GdZnSi (P-6m2) was studied in r2SCAN meta-GGA (remark: the magnetic order is undecided), where its largest local moment equals 7.17 Bohr magnetons, its saturation magnetisation μ_0M_s equals 1.43 T, its magnitude of the spin polarization at the Fermi level equals 16 % and its lowest energy among non-FM spin configurations, referenced to FM equals 4 meV per magnetic atom.
The (121) surface of Sc3Ni4Ge4 (Immm) (no spin) was studied in r2SCAN meta-GGA, where its WF equals 4.24 eV.
Within r2SCAN meta-GGA, Zn2Ge3O8 (P4_332) is found to have a largest principal value of the r2SCAN BTE lattice thermal conductivity tensor at 300 K of 10.97 W/m-K.
Ni5SnSe2 (I4/mmm) was studied in DFT (PBEsol), where its formation energy per atom equals -0.30 eV per atom.
GaAl2P3 (Cc) was studied in HSE06 hybrid DFT, where its computed direct band gap equals 2.61 eV.
Within r2SCAN meta-GGA, CuBC4N4 (P-43m) is found to have a computed direct band gap of 3.60 eV.
The (113) facet of Sn3WO6 (C2/c) was studied in r2SCAN+rVV10, where its surface energy σ equals 0.32 J m⁻².
BaInGeF (P4/nmm) was studied in Boltzmann equation in r2SCAN (remark: without scattering by electrons; metallic, and in good metals electrons carry most of the heat; the lattice part leaves out scattering by electrons, so may be too high), where its κL anisotropy (max/min) at 300 K from the r²SCAN phonon BTE equals 2.04, its lowest directional κL at 300 K (r2SCAN, phonon BTE) equals 1.70 W/m-K, its isotropic average of the lattice thermal conductivity tensor at 300 K (Boltzmann transport, r2SCAN meta-GGA) equals 2.87 W/m-K and its average lattice thermal conductivity at 300 K for a grain size of 20 nm (r2SCAN) equals 1.36 W/m-K.
The (110) facet of Y3Ga5O12 garnet was studied in r2SCAN meta-GGA, where its surface energy σ equals 1.98 J m⁻².
Within r2SCAN meta-GGA, FeCrTeO6 (P4_2nm) is found to have an elastic shear modulus of 105 GPa and an elastic modulus (E) of 270 GPa.
HfMoN2 (Pnma) (temperature: 300, mass of: Hf, mass: 88.9) was studied in Boltzmann equation in r2SCAN, with Hf's mass set to 88.9 (remark: without scattering by electrons; metallic, and in good metals electrons carry most of the heat; the lattice part leaves out scattering by electrons, so may be too high), where its b-axis lattice thermal conductivity at 300 K (BTE, r2SCAN) with the atomic mass of one element changed equals 21.22 W/m-K and its phonon thermal conductivity in the c direction at 300 K from the BTE with r2SCAN force constants and one element assigned a different mass equals 13.08 W/m-K.
Within r2SCAN+rVV10, the (001) facet of Ag2CdSiTe4 (I-42m) is found to have a valence band maximum below the vacuum level of 5.14 eV.
Hg3SeS2 (Fdd2) was studied in HSE06 hybrid DFT, where its computed bandgap equals 0.18 eV.
Within Eliashberg theory (on r2SCAN's linear response, with PBEsol's spin-orbit correction), L21 AgAuZn2 is found to have an electron–phonon coupling constant times mean square phonon energy of 56.4 meV² and a logarithmic average phonon frequency ω_log in r2SCAN, including any spin-orbit correction of 7.7 meV.
Within r2SCAN meta-GGA, the (0001) facet of Ti2In2N (R-3m) is found to have a surface energy σ of 0.80 J m⁻².
In2GeTe4 (I-4) was studied in r2SCAN+rVV10, where its computed direct band gap equals 1.35 eV.